Ga3AlN2SbP (space group Cm) was studied in HSE06 (remark: doubtful: the cell and its end members may not have kept one structure), where its Ga$_3$AlN$_2$P$_2$–Ga$_3$AlN$_2$Sb$_2$ mixing energy (Cmm2 endmembers as reference) equals 94.73 meV/atom.